r2SCAN shifted to the HSE06 gap predicts that LiSrAmTeO6 (Pc) has a direct optical absorption onset E_onset at 1 μm⁻¹ of 3.32 eV, a theoretical onset–gap separation (E_onset − E_gap) of 0.16 eV, a direct optical absorption onset E_onset at 10 μm⁻¹ of 3.41 eV, a direct-transition absorption coefficient α(589 nm) of 0.00 per μm and an ideal solar cell efficiency for a 0.5 μm thick absorber with direct absorption only of 1.8 %.
r2SCAN shifted to the HSE06 gap gives ZnGa2Se2S2 (C2) a direct optical absorption onset E_onset at 1 μm⁻¹ of 2.99 eV, a theoretical onset–gap separation (E_onset − E_gap) of 0.14 eV, a direct optical absorption onset E_onset at 10 μm⁻¹ of 3.80 eV, a direct-transition absorption coefficient α(589 nm) of 0.00 per μm and an ideal solar cell efficiency for a 0.5 μm thick absorber with direct absorption only of 5.0 %.